{"compound": "an O vacancy near the interface of amorphous HfO2 on amorphous In3GaZn2O8", "system": "0.7 Å into the amorphous In3GaZn2O8 from interface 2, at a site bonded to 1 Hf + 3 In", "method": "HISS", "remark": "one site in one model; shallow levels aren't counted; a lower structure may be missing", "stable charge state at the a-In3GaZn2O8 VBM [e]": 2, "stable charge state with the Fermi level at the conduction band minimum of a-In3GaZn2O8 [e]": 0.00}
{"compound": "V_O + S near the interface of a-Al2O3 on a-In3GaZn2O8", "system": "0.4 Å into the amorphous In3GaZn2O8 from interface 1", "method": "TASK", "remark": "one site in one model; shallow levels aren't counted; the passivant doesn't stay bonded at the defect; includes a wider rearrangement of the stack", "stable charge state at the a-In3GaZn2O8 VBM [e]": 4, "stable charge state with the Fermi level at the conduction band minimum of a-In3GaZn2O8 [e]": 0.00}